DFT-HSE06 run on HfO2 (Pca21), Al on Hf's site next to N on O's site, charge +1, spin 1/2, on the O site with 3 Hf at a mean 2.10 Å, about C1 symmetry, nucleus: N with 1 O at 1.41 Å, 1 Al at 1.93 Å and 1 Hf at 2.34 Å, part of the defect and with the most spin (remark: the electron may be partly the host's own) finished: net p spin on the atom (in its PAW sphere) = 0.549 electrons